[r2SCAN+rVV10 with HSE06 band edges] InSb, silicon replacing antimony, best-case growth conditions for incorporation, μ_Si = 0 eV and μ_Sb = -0.41 eV with the elemental standard states as zero (remark: an unsure finite-size correction; not checked against measurements): formation energy with Fermi level at valence band top (charge -1) = 0.97 eV, formation energy with Fermi level in mid gap = 0.79 eV
[HSE06] monoclinic HfO2 in P21/c, no. 14, nickel interstitial, charge -1, spin 1/2, about C1 symmetry, nucleus: Ni with 3 O at 1.94 to 2.14 Å and 5 Hf at 2.56 to 2.71 Å, part of the defect and with the most spin (remark: transition-metal guests' couplings missed their lab check; this charge is never the stable one; the orbital term is left out, and may be large): axial ⁶¹Ni hyperfine coupling b (A∥ = a + 2b) = 50.9 MHz
[r2SCAN+rVV10] CdI2-type HfS2, zinc interstitial: distance from the Zn atom to its nearest neighbour, S (charge +2) = 2.51 Å
[r2SCAN] zinc blende AlN co-doped with 33.3% Ca and 16.7% V on the cation sites, zero external stress, random alloy modelled by one Al24Ca16V8N48 SQS (remark: not checked against measurements): lattice constant a = 4.664 Å
[rev-vdW-DF2] CHCHCHCHC(ads) → CHCHCHC(ads) + CH(ads) on mixed-terminated (Al/Ir) IrAl(110): C-C distance in the transition state (breaking bond) = 2.07 Å, magnitude of the transition state's imaginary frequency (rigid slab) = 371 cm-1, net Bader charge on the adsorbate in the transition state = -1.79 e, zero-point correction to the forward barrier = -0.09 eV
[transition-state theory on rev-vdW-DF2//r2SCAN+rVV10] amorphous Ta2O5 with 4.7 OH/nm², reaction Mo(CO)6 → Mo(CO)5* + CO, 1.27 nm² slab cell, gas phase at 10 Pa (remark: this method missed its lab check on sticking probabilities; one patch of a glass that a learned potential made; the slab has a lower form): Arrhenius activation energy of the reaction from the adsorbed state (250 °C) = 1.25 eV, log10 of the rate constant of the reaction from the adsorbed state in s⁻¹ (250 °C) = 1.0, log10 of the reverse rate constant in s⁻¹ (250 °C) = 7.3, log10 of the reaction probability per collision (250 °C) = -11.5
[r2SCAN] Σ17 (223)/[1-10] symmetrical tilt grain boundary in fcc iridium: shortest Ir-Ir distance = 2.59 Å
[transition-state theory on rev-vdW-DF2//r2SCAN+rVV10] amorphous Al2O3 with 7.2 OH/nm², reaction Mo(CO)6 → Mo(CO)5* + CO at a full inhibitor layer of hexafluoroacetylacetone (enol) (bound by Hhfac + OH* → C5HO2F6* + H2O; 2.7 per nm²), less one molecule per cell,, 1.11 nm² slab cell, gas phase at 10 Pa (remark: not checked against measurements; an unconfirmed saddle; one patch of a glass that a learned potential made; the slab has a lower form; with estimated vibrations): log10 of the rate constant of the reaction from the adsorbed state in s⁻¹ (250 °C) = -8.1
[r2SCAN] a-In-Zn-O (cation ratio In:Zn = 1:2), O atom (bonded to 2 In and 2 Zn; 2.72 Å from the defect) at an O vacancy holding one H (charge +1; as H on metal; the missing O was bonded to 2 In and 2 Zn; nearest metals Zn at 1.9 Å, In at 2.1 Å, In at 2.3 Å, Zn at 2.9 Å and Zn at 3.5 Å) (remark: not checked against measurements; a learned potential made the glass; without the cell's charged background, about 0.2 eV higher per unit of positive charge; with the core hole its sign may differ): initial-state O 1s binding-energy shift (relative to its element's mean in the defect-free film) = 0.14 eV, initial-state O 1s binding-energy shift (relative to the same atom without the defect) = 0.20 eV
[r2SCAN+rVV10] wurtzite AlN alloyed with La at 16.7% of the cation sites, (0001) thin film, in-plane biaxial strain +3%, one Al40La8N48 quasirandom supercell, homogeneous ferroelectric switching along the path through the planar h-BN-like configuration (remark: not checked against measurements): switching barrier = 300.8 meV per formula unit, energy of the reversed state relative to the start, with the dopants left in place = 8.7 meV per formula unit, spontaneous polarization (half the charge switched along c) = 109.7 μC/cm²
[harmonic transition-state theory on optB88-vdW//rev-vdW-DF2] NH2* + O* → NH* + OH* on Al-terminated RuAl(100) (remark: the same calculation in rev-vdW-DF2 missed its lab check on barriers): log10 of the backward rate constant in s⁻¹ (300 °C, per site at unit coverages) = 12.8
[transition-state theory on HSE06-D3(BJ)//r2SCAN+rVV10] amorphous Si3N4, surface groups: 4.3 NH2/nm² + 4.3 NH/nm², HfI4 adsorbed on a full inhibitor layer of acetic acid (bound by AcOH + NH2* → C2H3O2* + NH3; 4.3 per nm²), 1.16 nm² slab cell, gas phase at 10 Pa (remark: not checked against measurements; one patch of a glass that a learned potential made; the slab has a lower form; with estimated vibrations): log10 of the equilibrium fractional coverage by the intact molecule, ignoring reactions (250 °C) = -0.1
[r2SCAN on r2SCAN+rVV10 geometries] bare Pnma-NiSi(010) (shortest cell edge along b), surface Si atom (bonded to 4 Ni and Si, and to Cl of the adsorbate; 0.1 Å above the adsorbate-free surface's top heavy atom) beside adsorbed atomic Cl, adsorption density 0.89 nm⁻² (remark: the thin slab distorts; the surface is metastable, as it has a lower form): Bader charge of Si (ground state) = 0.88 e, Bader charge of Si (with the core hole, counting its charge) = 0.10 e
[PBEsol] IrSn4 in I41/acd, r2SCAN structure: ballistic conductance per area (across the (001) plane) = 0.285 ×10¹⁵ S/m², ballistic conductance per area (across the (100) plane) = 0.335 ×10¹⁵ S/m², ballistic conductance per area (across the (110) plane) = 0.343 ×10¹⁵ S/m², ballistic conductance per area (across the (101) plane) = 0.338 ×10¹⁵ S/m², ballistic conductance per area (across the (111) plane) = 0.343 ×10¹⁵ S/m²
[HSE06 on r2SCAN geometries] a-In-Zn-O (cation ratio In:Zn = 1:3), Zn atom (bonded to 4 O; 2.90 Å from the defect) at interstitial H (charge +1; as a hydroxyl; nearest metals Zn at 2.4 Å, Zn at 2.4 Å, Zn at 2.5 Å, Zn at 2.9 Å and Zn at 2.9 Å) (remark: such values missed their lab check; a learned potential made the glass): quadrupole coupling C_Q of ⁶⁷Zn = 33.1 MHz
[r2SCAN] amorphous In-Ga-Zn oxide (In:Ga:Zn = 5:1:3), O atom (of a hydroxyl; neighbours Zn at 2.07 Å (which has 4 O), In at 2.19 Å (6 O), In at 2.29 Å (6 O); H at 0.987 Å; 0.99 Å from the defect) at interstitial H (charge -1; as a hydroxyl; nearest metals Zn at 2.4 Å, Zn at 2.4 Å, In at 2.7 Å, In at 2.7 Å and Ga at 2.7 Å) (remark: not checked against measurements; a learned potential made the glass; it may ionize in a larger cell; metals trap two of the electrons, and in HSE06 such forms are almost never as stable as charge +1; without the cell's charged background, about 0.2 eV higher per unit of positive charge; with the core hole its sign may differ): initial-state O 1s binding-energy shift (relative to its element's mean in the defect-free film) = 1.24 eV, initial-state O 1s binding-energy shift (relative to the same atom without the defect) = 0.99 eV
[PBEsol] Si(100)-(2×1), with one OH and one H on each dimer, and every OH on the same side of the row, band of the N-C stretch of CH3 bonded to N (mixed with the N-C stretch of CH2 bonded to C and N; skeletal bend at Hf bonded to three N and O; the higher in wavenumber of 2 such; 2 modes per cell) at the reacting site after the step O-H* + Hf(NEtMe)4 → O-Hf(NEtMe)3* + HNEtMe, 1.2 nm² cell (remark: the product may have lower forms): mean length of the stretching bonds = 1.448 Å
[HSE06 ΔSCF on r2SCAN+rVV10 geometries] gaseous trifluoroiodomethane (CF3I), I atom (bonded to C), one molecule in free space: core-level I 3d5/2 binding energy (from the vacuum level, calibrated to one measured line) = 627.70 eV, core-level I 3d5/2 binding-energy shift (relative to I bonded to H in gaseous HI) = 0.14 eV
[optB88-vdW//rev-vdW-DF2] dissociation of adsorbed SiHF2 into adsorbed SiHF and F on Mo/Si-terminated tetragonal MoSi2(110) (remark: the same calculation in rev-vdW-DF2 missed its lab check): activation barrier from the adsorbed reactant = 0.62 eV
[r2SCAN+rVV10] hydrogenated amorphous silicon carbonitride (SiCN:H) with 39% H (modelled as Si36N22C28H54), reaction Si-C + CH3OH → Si-OCH3 + H-C of one molecule with one Si-C bond, at one 1.89 Å bond picked as typical, with the attacked Si bonded to 3 N and 1 C, and the leaving C to 2 H and 2 Si at angles of 107°, 110° and 115° to the bond, at the transition state (remark: the glass is a bond-switching model): imaginary wavenumber with the rest of the glass held still = 1164 cm-1, distance from the attacked Si to the leaving C = 2.31 Å, distance from the attacked Si to the molecule's O = 1.90 Å, distance from the molecule's O to the transferred H = 1.21 Å, distance from the leaving C to the transferred H = 1.34 Å
[r2SCAN] low-density a-InGaZnO4 (ρ = 5.53 g/cm³), O atom (bonded to 1 In, 1 Ga and 2 Zn at 1.89 to 2.42 Å), sample 1, generated by quenching, no defect introduced (remark: such values missed their lab check; a learned potential made the glass): quadrupole coupling C_Q of ¹⁷O = -3.08 MHz, field-gradient asymmetry η = 0.82
[LDA on r2SCAN+rVV10 geometries] slab model of the tetragonal ZrO2 (101) surface (P42/nmc, free-standing, 6 cation layers), indexed on a 3.6 × 3.6 × 5.2 Å cell, bare, doped with 1 Ti for Zr per 45 Å² cell, dopants in the middle layers (remark: not checked against measurements): solution energy (taking up rutile TiO2 and giving off monoclinic ZrO2) = 0.280 eV per Ti, magnitude of the change on doping in the vacuum-level step = 0.02 eV
[r2SCAN+rVV10] cluster of 4 Ru atoms on pristine, unpassivated wurtzite ZnO(10-10), most stable isomer not lying flat on the surface: shortest Ru-Ru distance within the cluster = 2.26 Å, shortest distance to a surface O atom = 2.12 Å, net Bader charge on the cluster = 0.53 e, net Hirshfeld spin moment on the cluster = 6.0 μB, adhesion energy against the free cluster frozen in this shape (positive if bound) = 5.96 eV
[PBEsol] AlN(0001) with 0.75 ML NH2 and 0.25 ML NH3 on the top-layer Al atoms, band of the rock of NH2 bonded to Al (the 3rd highest in wavenumber of 3 such; 2 modes per cell), cell area 1.0 nm² (remark: not checked against measurements; the slab has an unscreened polarization field): infrared intensity (per cell, field normal to the surface) = 0.0 km/mol
[r2SCAN+rVV10] fluorinated rutile SnO2(110), with 9.3 F per nm², reaction Sn* + 4 F* + 4 CH4(g) → Sn vacancy + Sn(CH3)4(g) + 4 HF(g) at a top Sn atom (originally bonded to 5 O and 1 F), 1.29 nm² cell (remark: this method missed its lab check on which materials etch; sensitive to the slab's thickness; the last uptake includes an O atom's return to its site): overall reaction energy per atom removed = 9.30 eV
[HSE06] interstitial H near the interface of SiO2 on the polar faces of 4H-SiC, 4.1 Å into the amorphous SiO2 from interface 2, the C face, (000-1), of 4H-SiC against SiO2, bonded to 1 O at charge +1, bonded to 1 Si at charge -1 (remark: one site in one model; shallow levels aren't counted): stable charge with the Fermi level at the VBM of 4H-SiC = 1 e, stable charge with the Fermi level at the CBM of 4H-SiC = -1 e
[ωB97M-V//ωB97X-D3(BJ)] NH3 elimination from gaseous NiCl2(NH3)⁺ yielding NiCl2⁺ (remark: not checked against measurements; a ground state's spin is unsure; spin-contaminated): dissociation energy at 0 K = 2.69 eV
[r2SCAN+rVV10//rev-vdW-DF2] CH3C(CH2)(CH3)NH2* dissociation into CH3C(CH2)CH3* and NH2* on Cu(111) (remark: the same calculation in rev-vdW-DF2 missed its lab check): activation barrier from the adsorbed reactant = 1.20 eV
[PBEsol] H-covered Ge(001)-2×1, with its top layer of Si, band of the bend of H bonded to two Si (mixed with the bend of SiH bonded to two Ge; the higher in wavenumber of 2 such; one mode per cell) at the reacting site after the step H* + H* → H2(g) (with both atoms from the first of two neighbouring top atoms that aren't dimerised (SiH-H and SiH-H); each site atom also has an outer H), cell area 2.6 nm² (remark: the product may have lower forms): harmonic wavenumber = 724 cm-1
[PBEsol ΔSCF on r2SCAN+rVV10 geometries] clean Pt(111), O atom (in CO; bonded to C) of the adsorbed product of the step Mo(CO)6 → Mo(CO)5* + CO*, adsorption density 0.94 nm⁻² (remark: not checked against measurements; the program warned about the relaxation's electronic state; the product may have lower forms): core-level O 1s binding-energy shift (relative to O bonded to C in gaseous hexacarbonylmolybdenum, after adding the adsorbate-free surface's work function) = -3.52 eV
[HSE06] low quartz (SiO2), vacancy–hydrogen complex (Va_Si–H_i), charge -2, spin 1/2, about C1 symmetry, nucleus: Si with 5 O at 1.63 to 1.87 Å, 1.64 Å from the atom with the most spin (remark: the isotropic part lacks core polarization): principal ²⁹Si hyperfine value (smallest in size) = 46.2 MHz, principal ²⁹Si hyperfine value (middle in size) = 48.9 MHz, principal ²⁹Si hyperfine value (largest in size) = 50.2 MHz
[HSE06 on r2SCAN+rVV10 geometries] Ti-substituted ZnO in the rocksalt structure (cation-site occupancy: 2.08% Ti, 2.08% compensating vacancies), zero external stress, random alloy modelled by one Zn46TiO48 SQS (remark: the same calculation in r2SCAN+rVV10 missed its lab check): energy relative to the wurtzite phase = 222.9 meV per formula unit